Calculated properties

formula, symmetry, functional, optical absorption per unit volume of a small spherical particle in water between 400 and 700 nm [μm²/μm³], optical absorption per unit volume of a small spherical particle in water between 700 and 1350 nm [μm²/μm³]
trigonal Nb10Ge6C, "P-31m, trigonal", DFT (r2SCAN), 14, 4.5
tetragonal Ag4Zn, "I4/mmm, tetragonal", DFT (r2SCAN), 37, 0.98
tetragonal Cs3In2I7, "I4/mmm, tetragonal", r2SCAN+rVV10, 4.0, 15
orthorhombic LaYRh2In4, "Amm2, orthorhombic", DFT (r2SCAN), 14, 6.7
L21 Ni2MnSn, -, DFT (r2SCAN), 17, 9.8
orthorhombic tantalum hemicarbide (Ta2C), "Pnma, orthorhombic", DFT (r2SCAN), 12, 4.2
tetragonal Fr2NaI, "P4/mmm, tetragonal", r2SCAN+rVV10, 20, 30
monoclinic FeNi3, "C2/m, monoclinic", DFT (r2SCAN), 13, 4.4
CsPb(CO3)2, C2/c, DFT (r2SCAN), 12, 18
orthorhombic Rh2ZnGa, "Pmma, orthorhombic", DFT (r2SCAN), 17, 7.7
rhombohedral Ca3NiCu2Al6, "R-3m, rhombohedral", DFT (r2SCAN), 20, 4.5
orthorhombic BaMgPd, "Pnma, orthorhombic", DFT (r2SCAN), 27, 6.7
tetragonal La2ScRh3Sb4, "P-4m2, tetragonal", DFT (r2SCAN), 15, 7.3
rhombohedral Rb2YZn3F12, "R-3m, rhombohedral", DFT (r2SCAN), 2.5, 14
Dy3InN, Pm-3m, DFT (r2SCAN), 15, 1.8
orthorhombic CaPd3Si2, "Imma, orthorhombic", DFT (r2SCAN), 21, 8.3
cubic Ba2NiPdZn6, "Fm-3m, cubic", DFT (r2SCAN), 15, 8.7
rhombohedral Pd3In2S2, "R-3m, rhombohedral", DFT (r2SCAN), 21, 9.4
orthorhombic YAu2Ge, "Cmcm, orthorhombic", DFT (r2SCAN), 12, 5.4
orthorhombic Sc3RhIn2, "Cmmm, orthorhombic", DFT (r2SCAN), 15, 6.6
tetragonal Sr2Cu3AuGe4, "P-4m2, tetragonal", DFT (r2SCAN), 28, 4.8
hexagonal YRh2, "P63/mmc, hexagonal", DFT (r2SCAN), 11, 3.7
cubic FeCoGaSi, "F-43m, cubic", DFT (r2SCAN), 17, 4.8
orthorhombic ScIn5, "Cmmm, orthorhombic", DFT (r2SCAN), 8.9, 2.2